Simulation summary

Within r2SCAN+U+rVV10, a (11-23)-oriented KCoO2 surface (R-3m) (no spin) is found to have a γ_surf of 1.20 J m-2.
Within DFT-r2SCAN, Pt2CuAl (P4/mmm) is found to have a net magnetic moment μ of 0.00 μB/atom.
NbSn2 (Fddd) was studied in DFT-r2SCAN, where its E_form equals -0.11 eV per atom.
LuZn3As3 (P-3m1) was studied in DFT-r2SCAN, where its mean atomic volume equals 20.9 A^3/atom.
Within DD-RSH-CAM with spin-orbit coupling, AgTiO2F (I4/mcm) is found to have a calculated lowest direct band-to-band transition energy minus band gap in DD-RSH-CAM of 0.00 eV.
Ru7RhSi8 (Pm-3m) was studied in DFT-r2SCAN, where its ρ_calc equals 8.63 g/cm^3, its decomposition energy (negative if stable) equals 59 meV atom⁻¹, its E_coh per atom equals 6.05 eV per atom and its N(E_F) equals 0.26 per eV per atom.
PdGaF7 (P-1) was studied in an optimally tuned hybrid with spin-orbit coupling, where its calculated band-gap energy equals 5.04 eV.
Mo3SeF24 (R-3) was studied in a learned potential, harmonic, on a structure that the potential relaxed and DFT didn't, where its minimum optical mode frequency at Γ from a machine-learning force field (MLFF, imaginary modes negative) equals -6 cm^-1, its MLIP highest zone-center phonon frequency without the non-analytical correction equals 792 cm^-1, its lowest vibrational wavenumber among modes that double the unit cell (machine-learned force field, negative when imaginary) equals -36 cm^-1, its imaginary soft-mode frequency from an ML potential (most negative value, 0 if none) equals -36 cm^-1 and its highest phonon wavenumber calculated with a machine-learning force field equals 809 cm^-1.